DFT results

[HSE06] AlGa2BAs4 [#160]: CBM effective mass = 0.14 m0
[r2SCAN] Zr2WNi [P4/mmm] (remark: without LO-TO splitting): maximum zone-center phonon frequency (no LO-TO splitting) = 230 1/cm
[OFR2] Sc3YO8 [#8], +1.6% equibiaxial strain in (010): computed minimum direct band gap = 3.506 eV
[MACE-MPA-0 (machine-learned potential)] LuY3O8 [#8]: K0 = 156 GPa
[PET-OMAD-S (machine-learned potential)] NbTaAs2P2 [#8]: K0 = 141 GPa
[r2SCAN] RuNb3 [#123]: V/N = 17 A^3/atom
[r2SCAN] AlGa3P2Sb2 [#160], uniaxial strain ∥ [11-20]: +1.2% (remark: without LO-TO splitting): maximum zone-center phonon frequency (no LO-TO splitting) = 430 1/cm
[PBEsol] Sn4SSeTe2 [#166], 3 GPa: V/N = 26 A^3/atom
[HISS] FeMnB2 [#38] (remark: without LO-TO splitting): maximum zone-center phonon frequency (no LO-TO splitting) = 834 1/cm
[HSE06] zinc-blende manganese mononitride: computed minimum direct band gap = 0.448 eV
[r2SCANh] cubic double perovskite strontium aluminum tantalate: computed VBM–CBM gap = 5.0 eV
[LDA] Cd2Pb3S2Se3 [#160]: GH = 29.02 GPa, modulus of elasticity (Hill average) = 76.29 GPa, C11 = 106.4 GPa, C12 = 49.21 GPa, C13 = 52.99 GPa
[HISS] InCaSiH [#156]: K0 = 49 GPa
[r2SCAN] HgMg3S2Se2 [#160]: computed minimum direct band gap = 1.562 eV
[MACE-MPA-0 (machine-learned potential)] Hf4CuZn [P4/mmm]: ΔEf = -0.2 eV/atom
[rVV10] SiH3I [#36], 4 GPa: lowest zone-center optical phonon frequency (negative if imaginary) = 15.33 1/cm